We ran RPBE on r2SCAN+rVV10 geometries on one W atom on free-standing monolayer 1T-PtSe2 with one Se vacancy in the upper face (remark: the same calculation in r2SCAN+rVV10 missed its lab check; a lower state that displaces an atom of the sheet isn't counted) and found that its E_b at the lowest-energy site, relative to the free atom (positive = bound) is 4.98 eV. We ran dielectric-dependent range-separated hybrid r2SCAN on vanadium on W's site in free-standing monolayer WSe2 (2H) under 2% biaxial compression (remark: such values missed their lab check) and found that its (0/−1) acceptor level above the valence band is 0.90 eV, its (0/−1) acceptor level below the conduction band is 1.77 eV and its absolute (0/-1) transition level (vacuum level = 0) is -4.80 eV. When Fe (single atom) / free-standing pristine 1L 1H-MoSe2 (at the highest point of the minimum-energy path through the sheet) is calculated with r2SCAN+rVV10, the E_def of the sheet is 3.44 eV. We ran HSE06-D3(BJ)//r2SCAN+rVV10 on the reaction [I]* + Hf(NMe2)4 → NMe2* + [I]Hf(NMe2)3 (Hf(NMe2)4 = tetrakis(dimethylamido)hafnium) at a full inhibitor layer of iodoethane (bound by EtI → C2H5* + I*; 1.7 per nm²), less one molecule per cell, on amorphous HfO2 film surface with an areal OH density of 6.7/nm² (in-plane cell area 1.19 nm²) (remark: not checked against measurements; in the adsorbed product the ligand only bridges to the surface; one patch of a glass that a learned potential made; other bonds change too) and found that its reaction energy to the adsorbed products, relative to the separated reactants is -1.97 eV. We ran DFT-HSE06 on Pd adatom on a freestanding 1T-phase PtSe2 monolayer (remark: not checked against measurements) and found that its binding energy of the free neutral atom to the sheet (positive if bound) is 1.74 eV. We ran r2SCAN+rVV10 on polar orthorhombic (Pca21) Hf0.75Zr0.25O2 with uncompensated vacancies on 3.12% of the O sites (stress-free, one quasi-random Hf24Zr8O62 cell) and found that its effective number of nearest neighbors of Hf is 6.7, its average bond distance of Hf to its bonded neighbors is 2.129 Å, its effective number of nearest neighbors of Zr is 6.2, its average bond distance of Zr to its bonded neighbors is 2.142 Å, its effective number of nearest neighbors of O is 3.4 and its average bond distance of O to its bonded neighbors is 2.131 Å. When TS2 (Si(NH2)3-NHCH3 + H3PO4, Si–N cleavage, SiCN cluster model, aq.) (3 further explicit waters, etchant at 1 mol/L, associative path; at this point: H transfer) is calculated with B3LYP-D4/C-PCM, the internuclear distance of the scissile Si–N bond to the leaving group is 1.936 Å and the imag. freq. (abs. value) is 1104 cm⁻¹. We ran PBEsol on HSE06 geometries on interstitial C in alpha-Al2O3 (defect charge +3, electron spin 1/2, point symmetry ~C1) (remark: a lower, rearranged state exists) and found that its total net spin on aluminum atoms is 0.04 electrons, its total net spin on carbon atoms is 0.60 electrons and its total net spin on oxygen atoms is 0.36 electrons. When Ni diffusion by exchange with a vacancy in tetragonal MoSi2 [I4/mmm] (substitutional on the Mo site, paired with V_Mo) is calculated with DFT-r2SCAN (remark: this method missed its lab check; may not be converged with the cell's size; an upper bound), the E_a for diffusion at constant c_v is 5.92 eV. When the gas-phase reaction Lu(OtBu)3 → Lu(OH)(OtBu)2 + Me2C=CH2 is calculated with transition-state theory on r2SCAN-D4//PBE0-D3(BJ) (remark: not checked against measurements), the log10 of the high-pressure-limit rate constant in s⁻¹ at 200 °C is -15.0, the log10 of the high-pressure-limit rate constant in s⁻¹ at 300 °C is -10.1 and the log10 of the high-pressure-limit rate constant in s⁻¹ at 400 °C is -6.6. We ran rev-vdW-DF2 on solid Zr2(NMe2)8 (molecular crystal, space group C2/c, 2 formula units per primitive cell, hypothetical packing copied from the Hf analogue) (remark: this method missed its lab check on differences between like compounds; melting and decomposition are ignored; this method overstates metal-organics' vapor pressures, on average over tenfold; a very soft mode may overstate the entropy and pressure; this functional's sublimation energies depend on the pseudopotentials) and found that its log10(p_vap/Pa) at -25 °C is -1.0, its log10(p_vap/Pa) at 25 °C is 2.6, its log10(p_vap/Pa) at 75 °C is 5.1 and its temperature for a sublimation pressure of 1 Torr is 290 K. When an H atom (of a hydroxyl; nearest O at 0.982 and 1.77 Å; its O has In at 2.20 Å (which has 6 O), In at 2.22 Å (6 O), In at 2.22 Å (6 O)) at interstitial H (charge +1; as a hydroxyl; nearest metals Zn at 2.4 Å, Zn at 2.4 Å, In at 2.7 Å, In at 2.7 Å and In at 2.7 Å) in InGaZnO4 in a low-density amorphous state at 5.24 g/cm³ is calculated with DFT-r2SCAN (remark: such values missed their lab check, which had only other elements; a learned potential made the glass), the NQCC C_Q for ²H is 0.233 MHz and the electric-field-gradient (EFG) asymmetry η is 0.05. We ran harmonic transition-state theory on RPBE//rev-vdW-DF2 on I atom transfer from adsorbed SiH2I to the Si-terminated CoSi2(111) surface, leaving SiH2* and found that its log10 k_fwd (s⁻¹) at 200 °C is 11.2, its log10 k_fwd (s⁻¹) at 300 °C is 11.4, its log10 k_fwd (s⁻¹) at 400 °C is 11.6 and its log10 k_b (s⁻¹ per site, unit coverages) at 300 °C is 8.7. When atomic O adsorbed on amorphous SiO2 with 2.1 OSiMe3 and 2.1 OH per nm² (0.69 adsorbates per nm²) is calculated with HSE06-D3//r2SCAN+rVV10 (remark: not checked against measurements; distant slab atoms move, so it may depend on the cell's size; one small patch, and a learned potential made the glass; the surface is metastable, as it has a lower form; at best metastable, as a reacted form is lower in r2SCAN+rVV10; a bond of the surface opens), the E_ads (negative for stable adsorption) is -1.67 eV and the adsorption energy using one-half the total energy of free O2 as the zero is 1.04 eV. We ran B2GP-PLYP-D3(BJ)//ωB97X-D3(BJ) on the gas-phase dissociative ionization e⁻ + HfCl(OMe)3 → HfCl(OMe)2⁺ + OCH3 + 2 e⁻ (remark: not checked against measurements) and found that its thermochemical reaction threshold ΔE(0 K) is 11.70 eV. When Sn-O bond breaking (Sn-oxo resist model cluster: Sn(OH)3-OSn(OH)2CH3, reagent: H3PO4, solvent: water) (with 3 more explicit water molecules and 1 mol dm⁻³ etchant, entering group attaches to the metal first, not the most favourable route found) is calculated with ωB97M-V/C-PCM//B3LYP-D4 (remark: this method missed its lab check; rough, as a constrained structure stands in for a saddle; the metal has fewer neighbors than in many solids, so may react far more easily than its film; the metal may hold too few waters; ωB97M-V's barriers on metals are below measured ones; forms with a further bridge, which can be much lower, were left out), the ΔG‡(25 °C, largest rise from reactants or any earlier minimum) is 58.9 kJ mol⁻¹. When a dangling bond on an N atom bonded to two Si, near the Si3N4–Si(001) interface (distance from interface 2 into the amorphous Si3N4: 1.4 Å) is calculated with HISS (remark: one site in one model; one charge is only metastable; the glass itself may hold the carrier; the same calculation in HSE06 missed its lab check), the (0/-1) charge transition level above the Si VBM is -0.15 eV. When a free-standing rock-salt (Fm-3m) MgO(100) slab with 6 cation layers (without adsorbed species) is calculated with r2SCAN+rVV10 (remark: not checked against measurements), the mean cation Bader charge Q_B in cation layer 1 from the surface, averaged over the upper and lower faces is 1.68 e, the mean cation Bader charge Q_B in cation layer 2 from the surface, averaged over the upper and lower faces is 1.67 e and the mean cation Bader charge Q_B in cation layer 3 from the surface, averaged over the upper and lower faces is 1.67 e. When an interstitial Sb in organosilicate glass (SiCOH) with CH2 making up a quarter of the inter-silicon bridges (q = +2, average of the lowest-energy sites of the cells) is calculated with DFT-r2SCAN (remark: this method missed its lab check; the glass is a bond-switching model), the shortest interatomic distance from Sb is 2.15 Å. We ran DFT-r2SCAN on B19 MoIr [Pmma] (remark: not checked against measurements) and found that its Mo s-state weight in the summed PDOS at E_F is 4 %, its Mo-p fraction of the projected DOS at the Fermi energy is 3 %, its Mo-d fraction of the projected DOS at the Fermi energy is 55 %, its Ir s-state weight in the summed PDOS at E_F is 2 %, its Ir-p fraction of the projected DOS at the Fermi energy is 4 % and its Ir-d fraction of the projected DOS at the Fermi energy is 32 %. When wurtzite Zn0.67Mg0.33O doped with Li on 8.33% of cation sites and charge-compensated by vacancies on 4.17% of the O sites (fully relaxed Zn28Mg16Li4O46 supercell, one special quasi-random structure) is calculated with r2SCAN+rVV10, the density is 4.385 g/cm^3, the effective polar phonon wavenumber perpendicular to c is 436 cm⁻¹ and the effective polar phonon frequency (∥ c) is 396 cm⁻¹. We ran a collision-limit estimate on ωB97M(2)//PBE0-D3(BJ) on the gas-phase reaction ZrCl3(O2CH) → ZrCl3 + O2CH (remark: not checked against measurements) and found that its maximum possible log10 k∞ at 200 °C, k∞ in s⁻¹ is -37.6, its maximum possible log10 k∞ at 300 °C, k∞ in s⁻¹ is -27.8 and its maximum possible log10 k∞ at 400 °C, k∞ in s⁻¹ is -20.9. We ran RPBE on rescaled r2SCAN geometries on a free-standing 0.64 nm thick (110) film of IrAl [Pm-3m] (3 atomic layers, with 7.9 O atoms/nm² adsorbed in an ordered layer on the top face) and found that its N(E_F) per atom of the conductor is 0.479 states/(eV atom). When the appearance of Cl⁺ from gaseous PCl2Br under electron impact (co-products: PClBr + 2 e⁻) is calculated with B2GP-PLYP-D3(BJ)//ωB97X-D3(BJ) (remark: not checked against measurements), the thermochemical reaction threshold ΔE(0 K) is 16.04 eV.